Relaxed structures from a DFT study of the aqueous cleavage of the Si-O bond of SiH(CH3)2-OSiH3 (a cluster model of a silylated oxide or low-k film) by HF; 3 further explicit waters

They can include metastable forms and fragments. Learned potentials proposed many of the starting structures.

The reactants' complex (2 C, 1 F, 17 H, 4 O and 2 Si atoms, singlet), relaxed in B3LYP-D4 in a continuum of water:
26
pbc="F F F"
C 0.54 2.715 0.115
Si 0.465 1.287 1.299
C 1.642 -0.077 0.855
O -1.095 0.656 1.275
Si -2.445 0.785 2.228
F -0.266 0.071 -2.82
O 1.705 -1.872 -2.667
O -1.448 -0.92 -0.986
O 0.155 -3.072 -0.728
H 0.326 2.376 -0.912
H 1.545 3.169 0.124
H -0.192 3.494 0.384
H 0.699 1.754 2.694
H 2.682 0.281 0.939
H 1.519 -0.944 1.524
H 1.478 -0.411 -0.181
H -3.495 -0.06 1.618
H -2.897 2.196 2.285
H -2.141 0.313 3.6
H -0.797 -0.326 -2.017
H 1.074 -1.146 -2.858
H 1.784 -2.364 -3.499
H -0.919 -1.745 -0.801
H -1.354 -0.363 -0.18
H 0.641 -3.057 0.111
H 0.796 -2.738 -1.403

The products' complex (2 C, 1 F, 17 H, 4 O and 2 Si atoms, singlet), relaxed in B3LYP-D4 in a continuum of water:
26
pbc="F F F"
C -0.493 -2.817 1.28
Si 0.854 -1.622 1.707
C 0.301 0.14 1.829
O -0.988 0.646 -1.814
Si -2.371 -0.227 -1.575
F 1.971 -1.699 0.486
O 1.705 0.032 -1.777
O 2.142 2.408 -0.462
O -0.522 2.986 -0.652
H -0.973 -2.544 0.327
H -0.103 -3.844 1.195
H -1.265 -2.805 2.068
H 1.609 -2.048 2.912
H 1.152 0.814 2.019
H -0.198 0.46 0.901
H -0.416 0.246 2.66
H -2.725 -0.287 -0.134
H -3.515 0.362 -2.318
H -2.1 -1.592 -2.081
H -0.893 1.554 -1.402
H 0.727 0.134 -1.823
H 2.069 1.533 -0.922
H 0.459 2.882 -0.549
H 2.359 2.189 0.457
H -0.64 3.755 -1.23
H 1.853 -0.653 -1.101

An intermediate (2 C, 1 F, 17 H, 4 O and 2 Si atoms, singlet), relaxed in B3LYP-D4 in a continuum of water:
26
pbc="F F F"
C -0.376 -1.987 -1.922
Si -0.287 -0.832 -0.442
C -1.493 0.615 -0.392
O 1.094 0.209 -1.091
Si 1.568 0.747 -2.554
F -1.533 -1.887 0.542
O 1.707 1.576 1.09
O -1.472 -0.756 2.871
O 0.456 0.824 3.124
H 0.538 -2.603 -1.984
H -0.443 -1.414 -2.862
H -1.242 -2.664 -1.876
H 0.605 -1.162 0.7
H -1.389 1.235 -1.297
H -2.54 0.289 -0.304
H -1.268 1.263 0.471
H 2.278 -0.305 -3.333
H 2.502 1.891 -2.371
H 0.423 1.218 -3.384
H -0.35 0.157 2.963
H 1.503 2.508 0.913
H 1.507 1.086 0.236
H -1.539 -1.222 1.988
H -2.307 -0.275 2.982
H 1.105 0.378 3.697
H 0.952 1.113 2.233
